* Pd₁₄ZnAl in P4/mmm, Ni incorporated on the Pd sublattice (site 1 of 5), substituted fraction x = 1/28: r²SCAN-L (remark: doubtful: it includes the strain energy of another functional's geometry) substitution energy 0.49 eV
* RuNiCu in P3m1, Ir incorporated on the Ru sublattice, substituted fraction x = 1/9: r²SCAN-L (remark: doubtful: it includes the strain energy of another functional's geometry) substitution energy -0.40 eV